First-principles data

Crystal  Symmetry  System  Functional  Remark  Result
YTe<sub>3</sub>  Cmcm  a < c < b  r2SCAN  without dispersion, so weakly bound layers or chains may lie too far apart  lattice parameter along the a axis 4.332 angstrom; cell length b 26.366 angstrom; c-axis length 4.333 angstrom
amorphous Al2O3 with 7.2 OH per nm²  -  reaction WF6 → WF5* + F* at a full inhibitor layer of aniline (bound by aniline + OH* → C6H6N* + H2O; 4.5 per nm²), less one molecule per cell,, 1.11 nm² cell, gas at 10 Pa  transition-state theory on r2SCAN+rVV10  not checked against measurements; an unconfirmed saddle; one patch of a glass that a learned potential made; the product can fall back, so it assumes a further step that takes 1 s; the slab has a lower form; with estimated vibrations  log10 of the site-normalised net rate (s⁻¹) at 250 °C, parallel reactions not considered -10.0; log10 of the site-normalised net rate (s⁻¹) at 400 °C, parallel reactions not considered -10.4; log10 of the site-normalised net rate (s⁻¹) at 550 °C, parallel reactions not considered -10.9
the reaction CHCHCHC(CH)CHC* → CCHCHC(CH)CHC* + H* on Ru(0001)  -  -  rev-vdW-DF2  this method missed its lab check  activation energy from the adsorbed reactant 0.25 eV
OH⁻ + GeO fragmentation channel in DEA to gaseous GeO(OH)  -  -  B2GP-PLYP-D3(BJ)//ωB97X-D3(BJ)  not checked against measurements  thermodynamic threshold energy at 0 K -0.37 eV
diamond cubic Si  Fd-3m  B on Si's site next to interstitial Cr, charge 0, spin 5/2, about C3v symmetry, nucleus: Cr with 1 B at 2.25 Å and 9 Si at 2.47 to 2.79 Å, part of the defect and with the most spin  HSE06  transition-metal guests' couplings missed their lab check; the orbital term is left out, and may be large  isotropic ⁵³Cr hyperfine coupling constant 16.6 MHz; b(⁵³Cr) (hyperfine convention A∥ = a<sub>iso</sub> + 2b) 0.04 MHz
diffusion of the Al vacancy along the coincidence interface of CoAl(110) with Si-terminated 3C-SiC(111)  -  surface cell ratio 8:11, misorientation 12.4°, ε1 = 3.1% and ε2 = -3.3% in SiC  RPBE  the same calculation in r2SCAN missed its lab check; an idealized interface; the host has moments that may be an artifact; not relaxed in its magnetic state; a lower path may exist; the interface was relaxed in a higher electronic state  activation energy for migration along [001] 2.06 eV; activation energy for migration along [1-10] 2.34 eV; lowest-direction migration energy relative to bulk -0.15 eV; migration barrier in the easiest direction minus the bulk's, plus the segregation energy -0.97 eV
HfO<sub>2</sub>:La (Pca2₁, 6.25% cation-site substitution, 1.56% of O sites vacant for charge balance)  -  stress-free, one Hf<sub>30</sub>La<sub>2</sub>O<sub>63</sub> SQS, homogeneous ferroelectric reversal, oxygen shifting across the cation planes via the Pbcm phase  r2SCAN+rVV10  -  cell volume per cation at the saddle point 33.13 Å³; calculated bandgap (at the transition state) 3.95 eV
alpha-quartz SiO2  P3221  C on O's site next to C on Si's site, charge +2, C1 symmetry, local vibrational mode: the 4th highest of 4, shared by the defect's C and C, in a phonon gap  r2SCAN  its lab check passed, but had no case like this  harmonic isotopic shift Δν of the doubly labelled ¹³C₂ defect relative to the ¹²C₂ defect -23.9 cm-1
wurtzite GaN  P6<sub>3</sub>mc  hydrogen–scandium defect pair (H<sub>i</sub>–Sc<sub>Ga</sub>), net magnetization 1 μB (q = 0), 0 μB (q = -1)  HISS + one-dimensional multiphonon theory with HSE06 coupling  one charge is never the lowest (negative U); the pair isn't bound at some charges; other routes probably dominate; such values missed their lab check badly, and real capture can be far faster  direct non-radiative multiphonon capture cross-section for holes at 300 K, defect initially in charge state -1 4.4e-17 cm²
zinc-blende SiGe  F-43m  copper in an interstitial position, an ordered alloy, charge 0, spin 1/2, about Td symmetry, nucleus: Si with 4 Ge at 2.40 Å, 7.21 Å from the atom with the most spin, mean of 4 alike  r2SCAN on HSE06 geometries  probably depends on the cell's size  net unpaired spin inside the atomic Voronoi polyhedron 0.003 electrons
Sb_Al defect 2.2 Å beneath the Al/Rh-terminated (110) surface of RhAl  -  -  RPBE on rescaled rev-vdW-DF2 geometries  the same calculation in rev-vdW-DF2 missed its lab check on pure metals  reaction energy of Sb-for-Al substitution by SbH<sub>3</sub> gas, with 3/2 H<sub>2</sub>(g) and solid Al as by-products 1.26 eV; seg. energy (ref. like site at depth 4.3 Å, negative favors this site) -0.49 eV
Mo on the Ni site at the (110) twin boundary in MnP-type NiSi  -  segregation site: most open Ni, boundary area per solute atom = 0.68 nm²  r2SCAN  not checked against measurements  segregation energy relative to a substitutional site in bulk NiSi (negative = favorable segregation) -0.38 eV
beta-Si<sub>3</sub>N<sub>4</sub>  -  carbon in an interstitial position, μ<sub>tot</sub>(q = +1) = 1 μB, μ<sub>tot</sub>(q = 0) = 2 μB, q = 0 in a metastable atomic configuration  HSE06 + one-dimensional multiphonon theory  from an extrapolated curve; near or past the s-wave limit, so it only shows fast capture; such values missed their lab check badly, and real capture can be far faster  direct NMP electron capture cross section, 300 K, charge state +1 6.9e-13 cm²; direct NMP electron capture cross section, 150 K, charge state +1 1.4e-12 cm²; direct NMP electron capture cross section, 450 K, charge state +1 4.3e-13 cm²; direct multiphonon rate coefficient for electron capture at T = 300 K into the defect with initial charge q = +1 9.6e-06 cm³/s; E<sub>a</sub> of the electron capture cross section around 300 K, defect initially in charge state +1 -0.03 eV
w-GaN:Sc with Sc at 16.7% of cation sites  -  (0001) film, equibiaxial strain +2%, one SQS realization, cell contents Ga<sub>40</sub>Sc<sub>8</sub>N<sub>48</sub>  r2SCAN+rVV10  -  cell volume per cation 24.12 Å³; c-to-a ratio 1.551; mean u parameter 0.3874; mean in-plane stress (tensile positive) 6.9 GPa
N vacancy close to the Si(001)/Si<sub>3</sub>N<sub>4</sub> interface  -  at a depth of 0.2 Å in amorphous Si<sub>3</sub>N<sub>4</sub> from interface 2, 3-fold coordinated by Si  HSE06  one site in one model; this method missed its lab check  defect level for the vertical transition from charge 0 to -1, measured from the silicon valence band edge 1.23 eV; Franck-Condon relaxation energy in charge state -1 after the vertical transition from 0 0.52 eV; defect level for the vertical transition from charge -1 to 0, measured from the silicon valence band edge 0.27 eV; Franck-Condon relaxation energy in charge state 0 after the vertical transition from -1 0.44 eV; mass-weighted displacement ΔQ between charge states 0 and -1 1.9 amu^½ Å
CH2NH2 adsorbed on Mo(111)  -  -  rev-vdW-DF2  -  closest C(ads)–Mo(surf) contact 2.27 angstrom; closest N(ads)–Mo(surf) contact 2.28 angstrom; longest C-H bond length in the adsorbate 1.13 angstrom; C–N bond length in the adsorbate 1.49 angstrom; N–H bond length in the adsorbate 1.03 angstrom
CH<sub>3</sub>C(CH)NH<sub>2</sub> adsorbed on the Co(0001) surface  -  -  optB88-vdW//rev-vdW-DF2  the same calculation in rev-vdW-DF2 missed its lab check  formation energy taking CH<sub>4</sub>(g), NH<sub>3</sub>(g) and H<sub>2</sub>(g) as reference states 2.15 eV
perovskite cell of 4 SrTiO<sub>3</sub> units with 1 of its titanium atoms replaced by zirconium  -  (111) film, +2% epitaxial strain, P1 structure  r2SCAN+rVV10  not checked against measurements; for one orientation of the dopants  O character of the VBM 0.97; Ti contribution to the conduction band minimum 0.88; O contribution to the conduction band minimum 0.09
bare m-HfO<sub>2</sub>(001) surface  -  etch step CH3F(g) → CH3 (on 1 O) + F (on 2 Hf) (CH3F breaking its C-F bond), in-plane supercell area: 1.06 nm2  rev-vdW-DF2//r2SCAN+rVV10  not checked against measurements; the surface is metastable, as it has a lower form  activation energy E<sub>a</sub>, referenced to the adsorbed state 1.15 eV; transition-state energy relative to the separated reactants 0.41 eV; reverse reaction barrier 2.85 eV
solid Mo(C5H4tBu)2Cl2  -  molecular crystal, space group P21  r2SCAN-D4//rev-vdW-DF2  the same calculation in rev-vdW-DF2 missed its lab check on differences between like compounds  electronic sublimation energy (no vibrational corrections) 146.2 kJ/mol; molar enthalpy of sublimation at T = 298 K 140.4 kJ/mol; D4 dispersion contribution to the static sublimation energy 77.4 kJ/mol
reaction Ir(acac)(CO)2* + H* → Ir(CO)2* + Hacac* on Ir(211)  -  Hacac: acetylacetone (enol), acac: acetylacetonate  rev-vdW-DF2  this method missed its lab check  activation energy E<sub>a</sub> (reference: reactants adsorbed separately) 1.92 eV
the gas-phase ion-pair formation e⁻ + WO(OMe) → WO⁻ + OCH3⁺ (rearranged) + e⁻  -  -  B2GP-PLYP-D3(BJ)//ωB97X-D3(BJ)  not checked against measurements  thermodynamic threshold energy at 0 K 10.77 eV
the reaction Al(CH3O)(CH3)* → Al(CH3O)* + CH3* on Al-terminated Al3Ta(110)  -  -  harmonic transition-state theory on rev-vdW-DF2  this method missed its lab check on barriers  lg(k<sub>fwd</sub>/s⁻¹) at 200 °C 1.5; lg(k<sub>fwd</sub>/s⁻¹) at 300 °C 3.4; lg(k<sub>fwd</sub>/s⁻¹) at 400 °C 4.6; common logarithm of the rate constant of the back reaction in s⁻¹ per site, at 300 °C and unit coverages 11.2
NH<sub>3</sub>* on Si-terminated Mo<sub>5</sub>Si<sub>3</sub>(110)  -  -  detailed balance with unit sticking on optB88-vdW//rev-vdW-DF2  the same calculation in rev-vdW-DF2 missed its lab check on binding energies  common logarithm of the desorption rate coefficient k<sub>des</sub> in s⁻¹ at 200 °C 6.7; common logarithm of the desorption rate coefficient k<sub>des</sub> in s⁻¹ at 300 °C 8.2; common logarithm of the desorption rate coefficient k<sub>des</sub> in s⁻¹ at 400 °C 9.2
amorphous InGaZnO<sub>4</sub> with a low mass density of 4.75 g cm⁻³  -  In atom (with a share of the trapped electrons; neighbours O at 2.09, 2.13, 2.22 and 2.23 Å; nearest metal In at 2.72 Å; 3.64 Å from the defect) at interstitial H (charge -1; as a hydroxyl; nearest metals Ga at 2.4 Å, Zn at 2.6 Å, In at 2.8 Å, Zn at 3.3 Å and Zn at 3.4 Å)  LAK on r2SCAN geometries  such values missed their lab check, which had only other elements; a learned potential made the glass; metals trap two of the electrons, and in HSE06 such forms are almost never as stable as charge +1; includes a lasting rearrangement of the glass; the sign means little, as η is near 1  ¹¹⁵In quadrupole coupling C_Q (eQV_zz/h) -265 MHz; asymmetry parameter of the nuclear quadrupole interaction 0.97
TS1 structure on the aqueous-phase pathway for Si–O scission of Si(OH)<sub>2</sub>F-OSi(OH)<sub>3</sub> (a molecular model of SiO<sub>2</sub>) by the H<sub>2</sub>F<sub>3</sub>⁻ anion  -  3 further explicit waters, etchant at 1 mol/L, associative path; at this point: Si-F forms and 2 H transfers  ωB97M-V/SMD//B3LYP-D4  -  Wiberg bond index of the Si–O bond to the leaving group 0.70; q<sub>IAO</sub>(central Si) 1.97 e; IAO charge on the leaving O -1.02 e; Wiberg bond index of the forming Si–F bond 0.19
Ga(OH)<sub>2</sub>(H<sub>2</sub>O)–PH<sub>2</sub> + H<sub>3</sub>O⁺(aq) (Ga–P acid hydrolysis, GaP cluster model)  -  2 additional explicit water molecules, 1 M etchant, hydrolysis  LC-ωPBE-D3(BJ)/SMD//B3LYP-D4  this method missed its lab check; the metal has fewer neighbors than in many solids, so may react far more easily than its film; the metal may hold too few waters; ωB97M-V's barriers on metals are below measured ones  largest free energy barrier at 25 °C measured from the reactants or any preceding minimum 55.5 kJ/mol; log10 of the Eyring rate constant per bond (s⁻¹) at 25 °C and 1 M etchant 3.1
the gas-phase dissociation SOCl → SCl + O  -  -  r2SCAN-D4//ωB97X-D3(BJ)  not checked against measurements  bond dissociation energy D_0 5.03 eV
gaseous YMe3  -  name: trimethylyttrium  ωB97M-V//ωB97X-D3(BJ)  -  Y 5s component of the MO hosting the attached electron after geometry relaxation of the anion 38 %; Y 4d component of the MO hosting the attached electron after geometry relaxation of the anion 21 %; C 2p component of the MO hosting the attached electron after geometry relaxation of the anion 5 %; weight of the relaxed anion's excess-electron orbital outside the span of the occupied free-atom shells 33 %; r.m.s. radius of the attached electron's orbital in the geometry-optimised anion 2.8 angstrom
reaction Ti(CH3)Cl3(g) + 4 SiH2I2(g) → TiSi2(s) + 3/2 SiCl2(g) + 1/2 SiI2(g) + CH4(g) + 7 HI(g)  -  -  CCSD(T) with measured sublimation enthalpies and rev-vdW-DF2's formation energy of the solid  -  enthalpy of reaction at 298 K 5.51 eV
gaseous MoCl4(NEt2)  -  name: tetrachloro(diethylamido)molybdenum  ωB97X-D3(BJ)  -  q<sub>Hirshfeld</sub>(Mo) 0.67 e; algebraically smallest Hirshfeld charge of an individual chlorine atom -0.26 e; most positive Hirshfeld charge on a single Cl atom -0.17 e; q<sub>Hirshfeld</sub>(NEt2) 0.21 e; Mo Hirshfeld spin population 0.84; lowest Hirshfeld spin population (N<sub>α</sub> − N<sub>β</sub>) on one Cl atom 0.04
amorphous mixed oxide of indium, gallium and zinc in the atomic proportions 2:3:1  -  O atom (bonded to 3 Ga at 1.83 to 1.87 Å), quenched sample no. 2, free of defects  r2SCAN with semicore states  such values missed their lab check; a learned potential made the glass  C_Q (e²qQ/h) of ¹⁷O 6.44 MHz